Simulation summary

[r²SCAN] Ta3NbC4 (space group Cmmm): wavelength of the dip in R(λ) = 420 nm, R at the reflectance dip = 29 %